According to PBEsol, ZrTa2C in P6_3/mmc, no. 194 has a density of states within about 0.2 eV of the Fermi level of 1.018 states/eV per atom.